Simulation summary

CaLa4Te5 (space group I4/m) by r²SCAN+rVV10 → unscreened Drude ħω_p 3.87 eV, smallest eigenvalue of the unscreened plasma frequency tensor 3.60 eV, lowest plasmon energy 10.19 eV, solar energy absorption of an opaque layer 57 %, daylight transmission at 10 nm thickness 76 %, spectral width of the hyperbolic regime 0.00 eV